The Zn-vacancy pair (ZnAl–VAl) in AlN (charge -1, spin 3/2, about Cs symmetry, nucleus: N with 3 Al at 1.86 to 1.89 Å, 3.49 Å from the atom with the most spin, mean of 2 alike) was studied in r2SCAN on HSE06 geometries (remark: in a test radical the isotropic part was over 25% off the all-electron value), where its a_iso(¹⁴N) equals 16.4 MHz and its dipolar hyperfine coupling T of ¹⁴N (A∥ = A_iso + 2T) equals 11.2 MHz.